ordered Zr0.5Ti0.5Si(010) surface in P2_1/m, 5.5 Å film
functional: LDA
remark: doubtful: it includes the strain energy of another functional's geometry
γ_surf: 2.2 J/m2

ordered Sn0.5Ge0.5O2(100) surface in P-42_1m, 9.2 Å film
functional: SevenNet-l3i5 (machine-learned potential)
γ_surf: 0.9 J/m2

ordered AlP0.5As0.5(11-20) surface in R3m, 4.0 Å film
functional: PBE
γ_surf: 0.6 J/m2

In4GaP3As2(11-20) surface in R3m, 6.2 Å film
functional: LAK
remark: doubtful: it includes the strain energy of another functional's geometry
γ_surf: 0.7 J/m2

rock-salt HfN(001) surface in Fm-3m, 11.3 Å film
functional: LDA
γ_surf: 1.9 J/m2

TaNbP2 in Imm2, (100) surface, 5.0 Å film
functional: PBE
remark: doubtful: it includes the strain energy of another functional's geometry
γ_surf: 2.8 J/m2

ordered MnP0.5As0.5(010) surface in Pmc2_1, 17.7 Å film
functional: PET-OMat-S (machine-learned potential)
γ_surf: 1.8 J/m2

trigonal Te(0001) surface in P3_221, 21.9 Å film
functional: PBEsol+D3(BJ)
remark: doubtful
γ_surf: 0.8 J/m2

GaAl2PAs2(11-20) surface in P3m1, 4.0 Å film
functional: SevenNet-l3i5 (machine-learned potential)
γ_surf: 0.6 J/m2

PbFCl-type BaHCl(100) surface, 6.6 Å film
functional: PBE
γ_surf: 0.4 J/m2

zinc-blende GaAs in F-43m, (110) surface, 12.2 Å film
functional: SCAN
remark: doubtful: it includes the strain energy of another functional's geometry
γ_surf: 0.7 J/m2
expt.: surface energy 0.86 J/m² (zinc-blende, (110) face)

YbTlSSe(11-20) surface in R3m, 6.3 Å film
functional: PBE
γ_surf: 0.4 J/m2

fcc Pd(111) surface, 20.1 Å film
functional: PBEsol
γ_surf: 1.7 J/m2
expt.: Pd (fcc, Fm-3m): mean surface energy 2.1 J/m²

InGa2AlSb4(11-20) surface in R3m, 11.0 Å film
functional: PBE+D3(BJ)
remark: doubtful: it includes the strain energy of another functional's geometry
γ_surf: 0.6 J/m2

NbVCO in R3m, (11-20) surface, 7.6 Å film
functional: MACE-MPA-0 (machine-learned potential)
γ_surf: 1.6 J/m2

ordered Ta0.5Nb0.5Ru(110) surface in P4/mmm, 6.4 Å film
functional: PBEsol
γ_surf: 2.6 J/m2

wurtzite MgSe(10-10) surface, 11.0 Å film
functional: RPBE+D3
remark: doubtful: it includes the strain energy of another functional's geometry
γ_surf: 0.6 J/m2

zinc-blende BP in F-43m, (110) surface, 4.8 Å film
functional: LDA
γ_surf: 2.4 J/m2

In3GaP2As2(010) surface in Cm, 6.2 Å film
functional: PBEsol
γ_surf: 0.7 J/m2

W2MoSi6 in C222, (001) surface, 19.9 Å film
functional: vdW-DF
remark: doubtful: it includes the strain energy of another functional's geometry
γ_surf: 1.8 J/m2

NiAs-type MnTe(10-10) surface, 7.3 Å film
functional: LDA
remark: not the ground state; doubtful: it includes the strain energy of another functional's geometry
γ_surf: 0.7 J/m2

TaSi2 in I4/mmm, (001) surface, 12.3 Å film
functional: PBEsol
γ_surf: 2.2 J/m2

AgNiSn2(10-10) surface in P-3m1, 10.8 Å film
functional: WC
remark: doubtful: it includes the strain energy of another functional's geometry
γ_surf: 1.0 J/m2

CaIn(100) surface in I4/mmm, 10.9 Å film
functional: PBEsol
γ_surf: 0.9 J/m2